Calculated properties

monoclinic LuAs2P (space group Pm, no. 6) by DFT-PBEsol → volume per atom 19.4 Å^3/atom
Sr$_4$CoCuAg$_2$N$_2$ (space group I4/mmm, No. 139) by DFT-PBEsol → magnetization M 0.08 Bohr magnetons per atom
AlB$_2$ (space group P6/mmm, No. 191), -1.2% strain applied along the [11-20] axis by DFT (LDA) → volume per atom 8.2 Å^3/atom
SrCaLa$_4$In$_2$N$_2$ (space group I4/mmm, No. 139), +3.6% strain applied along the [110] axis by OFR2 → volume per atom 26.6 Å^3/atom
Cu$_2$HgSiSe$_3$S (space group Cm, No. 8) by DFT-HSE06 → calculated band-gap energy 1.15 eV
In2AlP2As (space group Cm), at 0.5 GPa by optB86b-vdW → calculated band-gap energy 0.81 eV
BaAg2Sn2 (space group I4/mmm) by DFT-r2SCAN → DOS within ~0.2 eV of E$_F$ 0.351 states/eV per atom
Sr3SSe2 (space group Immm) by DFT-r2SCAN → ε$_s$ 10.6